{"compound": "Na_Ru substitutional defect in amorphous Ru80P20", "system": "mean over sites", "method": "RPBE on r2SCAN geometries", "remark": "not checked against measurements; a learned potential made the glass; only 2 sites gave a value; sites were chosen for an easy hop of the host's atom", "impurity–vacancy binding energy with a neighboring V_Ru (positive values mean attraction) [eV]": 0.40}
{"compound": "the aqueous oxidation of the Ge-Si bond of GeH(OH)2-SiH3 (a cluster model of SiGe) by H2O2 with HCl", "system": "3 further explicit waters, etchant at 1 mol/L, its parts already together, multistep oxidation", "method": "ωB97M-V/C-PCM//B3LYP-D4", "remark": "this method missed its lab check", "free energy of the product complex with respect to the isolated reactants at 25 °C [kJ/mol]": -455.0}
{"compound": "α-aluminum(III) oxide", "system": "Si_Al–N_O center, charge -1, spin 1/2, about C1 symmetry", "method": "r2SCAN on HSE06 geometries", "remark": "this charge is never the stable one", "total net spin on aluminum atoms [electrons]": 0.04, "total net spin on nitrogen atoms [electrons]": 0.04, "total net spin on oxygen atoms [electrons]": 0.39, "total net spin on silicon atoms [electrons]": 0.53}
{"compound": "near-interface H interstitial in GeO2/Ge(110)", "system": "1.8 Å into the amorphous GeO2 from interface 2, bonded to 1 O at charge +1, bonded to 1 O at charge -1, Fermi level at the VBM of Ge, against H2 molecules", "method": "HISS", "remark": "one site in one model; its depth differs with its charge; not checked against measurements", "ΔH_f (q = +1) [eV]": -0.38}
{"compound": "amorphous In-Ga-Zn-O (In:Ga:Zn = 2:1:2)", "system": "O atom (bonded to 3 In and 1 Zn; 3.82 Å from the defect) at interstitial H (charge +1; as a hydroxyl; nearest metals Zn at 2.4 Å, Zn at 2.4 Å, In at 2.5 Å, In at 2.6 Å and Ga at 2.7 Å)", "method": "r2SCAN", "remark": "such values missed their lab check; a learned potential made the glass", "NQCC C_Q for ¹⁷O [MHz]": -1.81, "EFG asymmetry parameter η": 0.62}
{"compound": "amorphous oxide of In and Zn in the atomic ratio 1:1", "system": "O atom (bonded to 1 In and 3 Zn; 2.89 Å from the defect) at an O vacancy with one H 2.3 Å away (charge -1; as H on metal; the missing O was bonded to 1 In and 3 Zn; the metals nearest to the vacant site are In at 1.9 Å, Zn at 2.0 Å, Zn at 2.2 Å, Zn at 2.2 Å and In at 3.0 Å)", "method": "LAK on r2SCAN geometries", "remark": "such values missed their lab check; a learned potential made the glass; it may ionize in a larger cell; metals trap two of the electrons, and in HSE06 such forms are almost never as stable as charge +1", "NQCC C_Q for ¹⁷O [MHz]": 3.32}
{"compound": "amorphous oxide of In and Ga in the atomic ratio 2:1", "system": "In atom (bonded to 6 O; 2.75 Å from the defect) at interstitial H (charge +1; as a hydroxyl; nearest metals In at 2.6 Å, In at 2.6 Å, In at 2.8 Å, Ga at 2.8 Å and Ga at 3.0 Å)", "method": "r2SCAN", "remark": "such values missed their lab check, which had only other elements; a learned potential made the glass", "nuclear quadrupole interaction constant C_Q(¹¹⁵In) [MHz]": 182, "EFG asymmetry parameter η": 0.80}
{"compound": "amorphous oxide of In and Zn in the atomic ratio 1:5", "system": "O atom (neighbours Zn at 1.91 Å (which has 3 O), Zn at 2.07 Å (4 O), Zn at 2.14 Å (4 O), In at 2.14 Å (5 O); 2.35 Å from the defect) at an O vacancy (charge +2; the missing O was bonded to 1 In and 3 Zn; nearest metals Zn at 1.7 Å, Zn at 1.9 Å, Zn at 2.5 Å, In at 2.7 Å and Zn at 3.3 Å)", "method": "LAK ΔSCF on r2SCAN geometries", "remark": "not checked against measurements; a learned potential made the glass; includes a lasting rearrangement of the glass; without the cell's charged background, about 0.2 eV higher per unit of positive charge", "O 1s chemical shift in binding energy, referenced to the average of all O sites in the defect-free film [eV]": 0.80}
{"compound": "rutile-type TiO2 with 1 Be and 2 Sb substituted on the Ti sublattice per 16-formula-unit cell", "system": "lowest arrangement found, stress-free, space group P1, the ideal rutile cell's axes a ≤ b", "method": "r2SCAN+rVV10", "remark": "not checked against measurements; the rutile cell is partly reconstructed; the rutile cell can't hold a distortion that may lower it; the cell is polar, so this may be a frozen ferroelectric's response; undoped rutile TiO2 comes out much too soft; includes local shifts around the defects", "point-charge polarization with formal ionic charges [μC cm⁻²]": 10.9}
{"compound": "beta-Si3N4 (0001) (clean surface)", "system": "C atom (in C5H5Mg; bonded to H and 2 C, and to Si of the surface; one of 2 alike) of reacted MgCp2 (split into C5H5Mg (on N and Si) and C5H5 (on Si)), coverage 0.67 per nm²", "method": "HSE06 ΔSCF on r2SCAN+rVV10 geometries", "remark": "its lab check passed, but had no case like this; the surface is metastable, as it has a lower form; other products may be lower", "binding energy E_b of the carbon 1s level with respect to the vacuum level of the surface without adsorbates (calibrated to one measured line) [eV]": 290.19}
{"compound": "amorphous HfO2 film on a monolayer of WS2", "system": "O atom (bonded to 3 Hf at 1.98 to 2.20 Å; 2.4 Å from the defect's centre; 2.6 Å into the amorphous HfO2 from the interface) at an O dangling bond (backed by three Hf) (charge -1; 1.6 Å into the amorphous HfO2 from the interface) in a stack", "method": "PBEsol ΔSCF on HSE06+D3(BJ) geometries", "remark": "atoms' shifts narrowly missed their lab check; one small model of the interface", "O 1s core-level shift relative to the same atom in the defect-free structure [eV]": -0.17, "initial-state component of the O 1s CLS vs. the same atom in the defect-free cell [eV]": -0.20, "O 1s chemical shift due to final-state effects, relative to the same atom in the defect-free system [eV]": 0.03}
{"compound": "the reaction Si3H8* → SiH3SiH2SiH2* + H* on Si-terminated CoSi2(111) precovered with 0.7 iPr-dad per nm²", "system": "1.49 nm² cell, iPr-dad: 1,4-diisopropyl-1,4-diazabutadiene", "method": "optB88-vdW//rev-vdW-DF2", "remark": "not checked against measurements; an adsorbed state may be short-lived", "reaction energy E_rxn, non-interacting separate adsorbates [eV]": -0.80}
{"compound": "Ru at the grain boundary of a Σ7 (321)[-111] symmetric tilt bicrystal of fcc Cu", "system": "substituting for Cu, 4.18 solute atoms per nm²", "method": "r2SCAN + Landauer transport", "remark": "this method missed its lab check on pure metals' clean boundaries; what a magnetic solute adds depends strongly on the functional; the functionals differ on the solute's moment; may not be converged", "impurity-induced excess boundary resistance (resistance × area) [fΩ m²]": 0.586, "RA [fΩ m²]": 0.742, "mean reflection coefficient for electrons [%]": 45.9, "ballistic Landauer conductance per unit area [×10¹⁵ S/m²]": 0.6185}
{"compound": "amorphous In-Ga oxide (In:Ga = 3:1)", "system": "In atom (bonded to 6 O; to 5 O without the defect; 3.68 Å from the defect) at interstitial H (charge -1; as H on metal; nearest metals In at 1.9 Å, In at 1.9 Å, In at 2.4 Å, In at 3.1 Å and In at 3.2 Å)", "method": "r2SCAN", "remark": "not checked against measurements; a learned potential made the glass; usually not the lowest form at this charge; without the cell's charged background, about 0.2 eV higher per unit of positive charge; with the core hole its sign may differ", "initial-state ΔBE(In 1s) vs. the In mean in the defect-free film [eV]": -0.54, "initial-state In 1s core-level binding energy shift relative to the same atom in the defect-free structure [eV]": -0.18}
{"compound": "a shorted capacitor of polar (Pca21) Hf0.5Zr0.5O2 (111) between Ru(0001) electrodes", "system": "6 cation planes thick, ordered alloy, hcp Ru strained to fit the film, abrupt single-domain model, polarization counted from cubic fluorite, with Nb in place of the metal of the electrode's first plane at its top interface, polarized toward the top interface", "method": "TASK on r2SCAN+rVV10 geometries", "remark": "the same calculation in HSE06 missed its lab check; the film became distorted at an interface", "electron Schottky barrier height with polarization pointing away from the interface [eV]": 2.12, "electron Schottky barrier height with polarization pointing toward the interface [eV]": 1.49, "hole barrier height for polarization directed away from the interface [eV]": 3.20, "Φ_p (P pointing toward the interface) [eV]": 3.83}
{"compound": "zincite (zinc monoxide)", "system": "V_O–Li_Zn center, charge 0, spin 1/2, about Cs symmetry, nucleus: Zn with 3 O at 1.93 to 1.94 Å, 3.27 Å from the atom with the most spin", "method": "r2SCAN on HSE06 geometries", "remark": "this charge is never the stable one; the isotropic part lacks core polarization", "isotropic hyperfine coupling constant of ⁶⁷Zn [MHz]": 85.5, "Zn-67 anisotropic HFCC A_dip (A∥ = A_iso + 2A_dip) [MHz]": 6.18}
{"compound": "HfF4(100)", "system": "ligand transfer F* + AlCl(CH3)2 → Cl* + AlF(CH3)2, which hands Cl to a top Hf atom (originally bonded to 6 F), 1.52 nm² cell", "method": "HSE06-D3(BJ)//r2SCAN+rVV10", "remark": "r2SCAN+rVV10 missed its lab check on barriers; a higher saddle may lie on the way; a lower path may exist; a more strongly bound state lies off this path", "effective activation energy E_a,eff (largest uphill climb from any state to a later one, desorption included) [eV]": 1.74}
{"compound": "reactant complex of the gas-phase abstraction Sc(acac)3 + CH3 → Sc(CH3C(O)CHC(CH2)O)(acac)2 + CH4", "system": "doublet; acac: acetylacetonate", "method": "ωB97M-V//ωB97X-D3(BJ)", "remark": "not checked against measurements", "298 K enthalpy referenced to the isolated reactants [kJ/mol]": -8.6}
{"compound": "one indium atom incorporated on the silicon sublattice of NiSi at 3.3 Å below the Ni/Si-terminated (010) face", "system": "axes b < a < c", "method": "rev-vdW-DF2", "remark": "this method missed its lab check on pure metals", "E_subst for In replacing Si, with μ(In) = E(InH3, gas) − (3/2)E(H2, gas) and μ(Si) = E(solid Si) per atom [eV]": -0.84, "segregation energy E_seg with respect to the same type of site at a depth of 5.0 Å (negative if this site is favoured) [eV]": -0.14}
{"compound": "amorphous In-Ga-Zn oxide (In:Ga:Zn = 1:3:6)", "system": "Ga atom (bonded to 3 O and 1 H; to 4 O without the defect; 1.68 Å from the defect) at an O vacancy holding two H (charge 0; as two H on metals; the missing O was bonded to 2 Ga and 1 Zn; nearest metals Ga at 1.8 Å, Ga at 1.9 Å, Zn at 2.5 Å, Ga at 2.6 Å and Zn at 3.2 Å)", "method": "r2SCAN", "remark": "such values missed their lab check; a learned potential made the glass", "quadrupole interaction constant C_Q of the ⁷¹Ga nucleus [MHz]": 19.8, "EFG asymmetry parameter η": 0.28}
{"compound": "V_O–H pair near the orthorhombic HfO2(100)/amorphous SiO2 heterointerface", "system": "0.7 Å into the orthorhombic HfO2 from interface 1", "method": "HSE06", "remark": "one site in one model; not checked against measurements", "hydrogen binding energy (positive when bound, relative to the free atom) for a charge-conserving reaction at q = +1 [eV]": 3.73, "hydrogen binding energy (positive when bound, relative to the free atom) for a charge-conserving reaction at q = 0 [eV]": 3.00, "hydrogen binding energy (positive when bound, relative to the free atom) for a charge-conserving reaction at q = -1 [eV]": 3.20, "binding energy (positive if bound) relative to a free H atom (Fermi level at the CBM of orthorhombic HfO2) [eV]": 3.08}
{"compound": "polar orthorhombic (Pca21) ZrO2 with Er on 6.25% of the cation sites and compensating vacancies on 1.56% of the O sites", "system": "clamped to the polar phase's (111) plane at +2% biaxial strain, in its own lowest orientation, one quasi-random Zr30Er2O63 cell", "method": "LDA", "remark": "not checked against measurements", "min(a_pc, b_pc, c_pc) [angstrom]": 5.071, "intermediate edge length of the pseudocubic cell [angstrom]": 5.091, "longest pseudocubic lattice constant [angstrom]": 5.253}
{"compound": "interstitial Pb in amorphous Si3N4", "system": "charge 0, mean over cells", "method": "r2SCAN", "remark": "a learned potential made the glass", "Bader net charge q_B of Pb at the top of the migration barrier [e]": 1.07}
{"compound": "O(2×1)/Mo(110) with threefold-hollow adsorption at θ_O = 0.5", "system": "C atom (in C12H30HfN3; bonded to 2 H, N and C; one of 6 alike) of reacted Hf(NEt2)4 (split into C12H30HfN3 (on O) and C4H10N (on Mo)), coverage 0.55 per nm²", "method": "RPBE ΔSCF on r2SCAN+rVV10 geometries", "remark": "its lab check passed, but had no case like this; other products may be lower", "C 1s binding energy (referenced to the Fermi level, calibrated to one measured line) [eV]": 285.50}
{"compound": "180° domain wall on (010) in polar orthorhombic (Pca21) Hf0.125Zr0.875O2", "system": "with the tetragonal pattern reversed and the polar layers in register, which is locally Pbca, one random arrangement of 168 sites", "method": "r2SCAN on r2SCAN+rVV10 geometries", "remark": "not checked against measurements", "wall energy [mJ/m²]": -14}
{"compound": "monoclinic zirconium(IV) oxide", "space_group": "P21/c", "system": "Y_Zr center, net spin 2 μB at charge +1 and 1 μB at charge 0, in a metastable form at charge 0", "method": "HSE06", "remark": "the same atoms are lower as another defect; such energies were too low in their lab check", "E_em^vert (e⁻ capture, initial q = +1) [eV]": 3.55}
{"compound": "interstitial O atom in the vicinity of the a-Al2O3/a-In3GaZn2O8 interface", "system": "2.8 Å into the amorphous In3GaZn2O8 from interface 1, bonded to 1 In + 1 O + 1 Zn at charge +2, bonded to 1 Al + 2 In + 1 Zn at charge -2", "method": "HSE06", "remark": "one site in one model; not converged with the cell's size; its depth differs with its charge; this method missed its lab check", "effective Hubbard correlation energy U of the defect at charge 0 [eV]": 1.13, "effective Hubbard correlation energy U of the defect at charge -1 [eV]": -1.74}
{"compound": "substitutional Zn on the Si site near the a-SiO2/a-InGaZnO4 interface, model 2", "system": "5.7 Å into the amorphous SiO2 from interface 2, at a site bonded to 4 O", "method": "HSE06", "remark": "one site in one model; this method missed its lab check", "vertical charge transition level above the VBM of amorphous InGaZnO4 (charge -1 → -2) [eV]": 3.28, "relaxation energy after the vertical transition from charge -1 to -2 [eV]": 1.26, "vertical charge transition level above the VBM of amorphous InGaZnO4 (charge -2 → -1) [eV]": 1.17, "relaxation energy after the vertical transition from charge -2 to -1 [eV]": 0.85, "configuration-coordinate difference ΔQ between the -1 and -2 charge states [amu^½ Å]": 5.2}
{"compound": "hydroxylated α-cristobalite SiO2(101) (single silanols, 4.9 OH/nm²)", "system": "reaction O-SiH3* + MeOH → O-SiH2(OMe)* + H2 (co-reactant's ligand exchange; following O-H* + SiH3(NiPr2) → O-SiH3* + HNiPr2; the grafted Si is bonded to one O of the surface), 1.63 nm² cell", "method": "r2SCAN+rVV10", "zero-point correction to the barrier height measured from the adsorbed reactants [eV]": -0.11, "ZPE correction to the TS energy (relative to separated reactants) [eV]": -0.05, "vibrational zero-point contribution to the adsorption energy ΔE_ads in the pre-reaction complex [eV]": 0.07, "ZPE(separated products) − ZPE(separated reactants) [eV]": -0.15}
{"compound": "substitutional N on an O site with added H near the amorphous Al2O3/amorphous InGaZn4O7 interface", "system": "2.2 Å into the amorphous InGaZn4O7 from interface 1", "method": "HISS", "remark": "one site in one model; the passivant doesn't stay bonded at the defect; its depth differs with its charge; not checked against measurements", "hydrogen binding energy (positive when bound, relative to the free atom) for a charge-conserving reaction at q = +1 [eV]": 4.90}
{"compound": "α-gallium mononitride", "system": "In_Ga–B_Ga center, charge 0, C1 symmetry, local vibrational mode: the 6th highest of 7 found about its light atoms, in a phonon gap", "method": "r2SCAN", "remark": "the defect has a further local mode, which wasn't calculated", "proportion of the vibrational mode's kinetic energy localised on the boron of the defect": 0.24, "fractional contribution to the kinetic energy of the mode from one nitrogen atom located 1.68 Å from the defect boron": 0.19, "fractional contribution to the kinetic energy of the mode from one nitrogen atom located 1.64 Å from the defect boron": 0.17, "fractional contribution to the kinetic energy of the mode from one nitrogen atom located 1.62 Å from the defect boron": 0.12, "fractional contribution to the kinetic energy of the mode from one nitrogen atom located 1.69 Å from the defect boron": 0.09, "angle of the mode eigenvector to the crystallographic c axis at the defect's boron atom [degrees]": 81}
{"compound": "B1-MgO/B1-CaO (111) superlattice", "system": "2 and 2 cation planes in turn, stress-free, space group R-3m, pseudocubic axes a ≤ b ≤ c", "method": "LDA", "remark": "the same calculation in r2SCAN+rVV10 missed its lab check", "soft-mode frequency ω_s in the a direction [cm^-1]": 310, "frequency of the soft mode polarized along b [cm^-1]": 310, "soft TO mode frequency for E ∥ c [cm^-1]": 310, "soft-mode fraction of the ionic dielectric tensor component ε_ion,aa": 0.24, "Δε_soft/ε_ion along b": 0.24, "soft-mode fraction of the ionic dielectric constant along c": 0.24}